DFT results

Crystal	Symmetry	Case	Method	Remark	Defect formation enthalpy ΔH_f [eV]
ordered WSe0.5Te1.5	P-6m2	neutral Se on the Te site (Se_Te) (site 2 of 3), 48-atom cell, μ_i = μ_i(pure element)	DFT (LDA)	doubtful: it includes the strain energy of another functional's geometry	-0.65
Au5SbSi	P4/mmm	neutral Sb self-interstitial (Sb_i), 28-atom cell, μ_i = μ_i(pure element)	PET-OMat-S (machine-learned potential)	-	1.73
Ga2AlN2As	Pm	neutral As interstitial, 24-atom cell, from the pure elements	mBEEF	doubtful: it includes the strain energy of another functional's geometry	5.04
ordered Sn0.5Ge0.5Si2N4	I-4	neutral Si self-interstitial (Si_i), 56-atom cell, μ_i = μ_i(pure element)	WC	doubtful: it includes the strain energy of another functional's geometry	5.37
Ga2YZn6	P4/mmm	neutral Ga on the Y site (Ga_Y), 36-atom cell, μ_i = μ_i(pure element)	optPBE-vdW	doubtful: it includes the strain energy of another functional's geometry	2.86
Fe2Ge2Th	I4/mmm	neutral Fe on the Ge site (Fe_Ge), 25-atom cell, μ_i = μ_i(pure element)	DFT-r2SCAN	doubtful: it includes the strain energy of another functional's geometry	1.15
Cu2LaLuO2Se2	P4mm	neutral La-site vacancy (V_La), 32-atom cell, μ_i = μ_i(pure element)	TM	doubtful: it includes the strain energy of another functional's geometry	8.67
GaBAs2	Fmm2	neutral Cu interstitial, 32-atom cell, from the pure elements	vdW-DF2	-	2.44
AlOZr3	Cmcm	neutral H in an interstitial position (H_i), 30-atom cell, μ_i = μ_i(pure element)	DFT-PBEsol	-	-0.71
AlFe2Mn	F-43m	neutral Mn-site vacancy (V_Mn), 32-atom cell, μ_i = μ_i(pure element)	r²SCAN+rVV10	-	1.25
ordered Hf0.5Zr0.5GeO4	Pm	neutral O-site vacancy (V_O) (site 6 of 8), 24-atom cell, μ_i = μ_i(pure element)	rev-vdW-DF2	doubtful: it includes the strain energy of another functional's geometry	4.63
ordered PbSe0.25Te0.75	C2/m	neutral Pb-site vacancy (V_Pb) (site 2 of 5), 48-atom cell, μ_i = μ_i(pure element)	DFT-PBEsol	-	2.07
NbTa6	R-3	neutral Ta on the Nb site (Ta_Nb), tantalum-rich, 35 atoms/cell	PET-OMAD-S (machine-learned potential)	-	-0.01
Ba6HfO8	Fm-3m	neutral Ar in an interstitial position (Ar_i), 30-atom cell, μ_i = μ_i(pure element)	MS1	doubtful: it includes the strain energy of another functional's geometry	0.38
ZrFeRhGa	F-43m	neutral Fe vacancy, 32-atom cell, from the pure elements	DFT-r2SCAN	-	-0.18
Nb14PtRu	Cmmm	neutral Nb-site vacancy (V_Nb) (site 6 of 6), 32-atom cell, μ_i = μ_i(pure element)	DFT-HSE06	doubtful: it includes the strain energy of another functional's geometry	3.46